formula & space group & system & theory & remark & A$_{iso}$(²⁹Si) [MHz] & ²⁹Si anisotropic HFCC A$_{aniso}$ (A∥ = A$_{iso}$ + 2A_aniso) [MHz] \\
\hline
silicon-I & - & tin–vacancy complex ($\mathrm{Sn_{Si}}$–$\mathrm{V_{Si}}$), charge -1, spin 1/2, about C2h symmetry, nucleus: Si with 4 Si at 2.36 to 2.38 Å, 6.69 Å from the atom with the most spin, mean of 2 alike & DD-PBE0 on HSE06 geometries & sensitive to the k-mesh; the isotropic part lacks core polarization & 3.41 & 0.40 \\
β-Si3N4 & P63/m & Al on Si's site next to C on N's site, charge +1, spin 1/2, on the N site with 3 Si at a mean 1.73 Å, about C1 symmetry, nucleus: Si with 3 N at 1.71 to 1.73 Å and 1 C at 1.93 Å, 1.93 Å from the atom with the most spin, the lower in isotropic coupling's size of 2 such & r2SCAN on HSE06 geometries & the isotropic part lacks core polarization & 8.49 & -2.10 \\